## Ca2HgSn (Fm-3m)
PBE0 results
remark: doubtful: the pseudopotential, basis or grid may have caused an error
calculated energy band gap: 0.0 eV

## Ru4Si3Ge (R3)
r2SCANh results
calculated energy band gap: 0.6 eV

## kesterite Cu2ZnSnSe4 (I-4)
HSE06 results
calculated energy band gap: 0.9 eV
experiment: band gap 0.96 eV (300 K, direct, optical absorption)

## IrSi2 (Fm-3m)
PBEsol results
calculated energy band gap: 0.0 eV